Computed values

At the SevenNet-l3i5 (machine-learned potential) level, ScPt6Ga (space group P4/mmm, no. 123) (remark: without LO-TO splitting) shows a highest zone-center phonon frequency of 237 cm-1.